Computed values

DFT-PBEsol run on ScCd3 [P63/mmc, hexagonal], point defect Cd(i) (q = 0), 24-atom cell, Cd-rich growth conditions finished: formation enthalpy = 2.31 eV
PBEsol+D3 run on MgSn3O4 [I4mm, tetragonal], 2D sheet, 1-layer (remark: doubtful) finished: VBM depth below vacuum = 4.29 eV
DFT-PBE run on In2BAs3 [P3m1, trigonal] finished: density of states N(E) averaged over approximately E_F ± 0.2 eV = 0.064 states/eV per atom
DFT-PBE run on nickel monoxide, (001)-oriented film, with a thickness of about 8 Å (remark: not the ground state) finished: unit cell dimension a = 2.979 Å, average distance from each atom to its closest neighbor = 2.082 Å, geometric thickness (center to center of the outermost atoms) = 6.349 Å
DFT (LDA) run on Ag3Al4 [I4/mmm, tetragonal], point defect N(i) (q = 0), 35-atom cell, Ag-rich growth conditions (remark: doubtful: it includes the strain energy of another functional's geometry) finished: formation enthalpy = -0.75 eV
r2SCAN+rVV10 run on SnGe2Sb6S3Te9 [Cm], neutral Te vacancy (site 6 of 6), 42-atom cell, from the pure elements finished: formation enthalpy = 1.75 eV
DFT (r2SCAN) run on Ti4C3N [R-3m, rhombohedral], (11-20) face, d_slab = 6.1 Å (remark: doubtful: it includes the strain energy of another functional's geometry) finished: surface formation energy = 3.58 J m⁻²
DFT-PBE run on wurtzite indium(III) nitride, (11-20) face, d_slab = 7.1 Å finished: average distance from each atom to its closest neighbor = 2.123 Å, film thickness measured between the outermost atomic centers = 5.465 Å, minimum interatomic distance = 2.086 Å
DFT (r2SCAN) run on Ti6VW3Si6 [P312, trigonal] (remark: doubtful: the average over energy may be far from the value at the Fermi level itself, and can even change the other way) finished: density of states N(E) averaged over approximately E_F ± 0.4 eV = 0.620 states/eV per atom
LDA+U run on Na2TiMoO6 [R3, rhombohedral], point defect Zr(Ti), 1 in every 4 substituted finished: computed width of the largest electronic gap close to E_F = 1.882 eV, computed E_LUMO − E_HOMO = 1.882 eV
DFT-PBEsol run on Hf2TaC3 [I4/mmm], (001) surface, 20.4 Å film finished: work function Φ = 3.53 eV
DFT-PBEsol run on GeCrTe3, 2D sheet finished: maximum local spin moment = 2.794 μB
hybrid DFT (HSE06) run on ordered In0.25Ga0.25Al0.5N [P-42m, tetragonal], point defect In(Al) (q = 0), periodic cell with 32 atoms finished: computed width of the largest electronic gap close to E_F = 2.896 eV
DFT-PBE run on ZrTiSi2 [Pmn21], (010) surface, 20.3 Å film finished: density of states N(E) averaged over approximately E_F ± 0.2 eV = 0.492 states/eV per atom
optB88-vdW run on WMoSi4 [P4/mmm], neutral Si-on-Mo antisite, 24-atom cell, from the pure elements finished: formation enthalpy = 5.43 eV
DFT-PBE run on Co2NiSi6 [Immm, orthorhombic], (100) face, d_slab = 5.7 Å finished: average distance from each atom to its closest neighbor = 2.313 Å, film thickness measured between the outermost atomic centers = 3.827 Å, minimum interatomic distance = 2.301 Å